[r²SCAN] BaMg2Si2(1 0 3) slab in I4/mmm, #139, terminated by Mg over Si: work function = 3.26 eV
[r²SCAN] titanium monoxide (TiO) in P-62m, #189, (10-10) face, terminated by O over Ti: work function = 3.97 eV; vs measured: TiO (phase not stated): work function = 4.7 eV (photoemission spectroscopy)
[r²SCAN] D022 TaPd3 in I4/mmm, (112) surface, ending in TaPd3 over TaPd3: work function = 4.89 eV
[r²SCAN] 2H AlCu3 martensite(1 0 0) slab, terminated by AlCu3 over AlCu3: work function = 4.89 eV
[r²SCAN] cubic Laves phase LaAl2 in Fd-3m, (111) surface, ending in Al over La: work function = 3.42 eV
[r²SCAN] MnRuSi2Y(0 0 1) slab in I-4m2, #119, terminated by a half layer of Y over Si: work function = 2.87 eV
[r²SCAN] Ag3Ga8Y3(0 1 1) slab in Immm, #71, terminated by a half layer of Ga over Ga and Y: work function = 4.19 eV
[r²SCAN] O8V3Zn(1 -1 0) slab in P1, #1, terminated by O over O and Zn: work function = 5.90 eV
[r²SCAN] Ru2ScTa(1 0 1) slab in P4/mmm, #123, terminated by Ru over Ta: work function = 4.05 eV
[r²SCAN] Co2InY2(0 1 0) slab in Cmmm, #65, terminated by a half layer of In over Y: work function = 3.88 eV
[r²SCAN] AlLa4Si3(1 0 0) slab in Pmm2, #25, terminated by La2AlSi over La2Si2: work function = 2.89 eV
[r²SCAN] ullmannite-type PdSSb(1 0 0) slab in P2_13, #198, terminated by SbS over Pd: work function = 4.93 eV
[r²SCAN] CrMn4V3(0 0 1) slab in P4/mmm, #123, terminated by Cr over Mn: work function = 3.67 eV
[r²SCAN] Fe3GeSn(10-11) slab in R-3m, #166, terminated by FeGe over Sn: work function = 4.62 eV
[r²SCAN] Y5Ga3 in C2/m, (021) surface, ending in Y over Y and Ga: work function = 3.01 eV
[r²SCAN] BiIn5(10-11) slab in R32, #155, terminated by In over In and Bi: work function = 3.90 eV
[r²SCAN] Au4CeZn2(2 1 1) slab in I4/mmm, #139, terminated by Au over Zn: work function = 3.92 eV
[r²SCAN] Ba6OSi2(0 0 1) slab in P2_1/c, #14, terminated by 2 Ba over Ba: work function = 2.22 eV
[r²SCAN] Th2Tl in I4/mcm, (101) surface, ending in Th over Tl: work function = 3.25 eV
[r²SCAN] CGeV3(1 3 0) slab in Cmcm, #63, terminated by Ge over 3 V: work function = 4.53 eV
[r²SCAN] CaZn in Cmcm, (010) surface, ending in Ca over Zn: work function = 2.62 eV
[r²SCAN] InNTb3(1 1 0) slab in Pm-3m, #221, terminated by a half layer of Tb over TbInN: work function = 2.64 eV
[r²SCAN] BaGe5 in Imma, (001) surface, ending in Ba over 2 Ge: work function = 2.04 eV
[r²SCAN] L12 Fe3Pt in Pm-3m, (110) surface, ending in FePt over 2 Fe: work function = 4.35 eV
[r²SCAN] B2Ba2CaPt7(0001) slab in R-3m, #166, terminated by Ba over 3 Pt: work function = 1.47 eV
[r²SCAN] inverse Heusler Fe2NiSi(1 0 0) slab, terminated by FeNi over FeSi: work function = 4.04 eV
[r²SCAN] Ca2NiO6Ru(3 1 -1) slab in C2/m, #12, terminated by a half layer of O over a half layer of O and O: work function = 5.71 eV
[r²SCAN] CoGd2Ge2(2 0 -1) slab in C2/m, #12, terminated by Gd over GdGe: work function = 2.66 eV
[r²SCAN] As2NiY2(0001) slab in P6_3/mmc, #194, terminated by NiAs over Y: work function = 5.31 eV
[r²SCAN+rVV10] bismuth-IV(0 0 1) slab in Cmce, #64, terminated by a half layer of Bi over Bi: work function = 4.21 eV; vs measured: Bi (R-3m): work function = 4.23 eV (photoelectric)
[r²SCAN] Al8Cr4La(1 1 0) slab in I4/mmm, #139, terminated by 2 Al over 2 Al and 2 Cr: work function = 4.13 eV
[r²SCAN] Al8Mn4Pr(1 1 0) slab in I4/mmm, #139, terminated by a half layer of PrMn2 over 2 Al: work function = 3.48 eV